Cl5 Fr2 Li3 (C2/m) | HSE | mean distance between the Li site and its first-shell neighbors: 2.617 Å
Ba1 Hf1 Li2 S1 Se3 (Cm) | GGA-PBEsol | mean distance between the Li site and its first-shell neighbors: 2.954 Å